First-principles data

Calculations on hexagonal Al3CoLu2 (No. 194) with DFT (r2SCAN) yield a quadrupole coupling size (Co) of 20.3 MHz, a highest NQR line (Co) of 3.94 MHz, a field gradient Vzz (Al) of -1.63 ×10²¹ V/m², a field gradient's asymmetry (Al) of 0.26, a quadrupole coupling size (Al) of 5.78 MHz and a highest NQR line (Al) of 1.71 MHz.
With r2SCAN+U, we obtain for Ba2MnF6 (I4/mmm) a quadrupole coupling size (Mn) of 24.5 MHz and a highest NQR line (Mn) of 7.36 MHz.